At the PET-OMat-S+D3(BJ) (machine-learned potential) level, ordered ZnSn$_{0.25}$Ge$_{0.75}$N$_2$ in P1 shows a cell volume per atom of 12.0 Å3/atom.

At the r2SCAN meta-GGA level, BaRu2Ge2 in Fddd shows a cell volume per atom of 21.6 Å3/atom.

At the SevenNet-0 (machine-learned potential) level, ordered Li$_2$TlAlSe$_{2.5}$S$_{1.5}$ in P1 shows a cell volume per atom of 24.5 Å3/atom.

According to DFT (PBEsol), Mg$_3$PdAl$_3$Sn$_2$ in P$\bar{6}$2m has a cell volume per atom of 19.8 Å3/atom.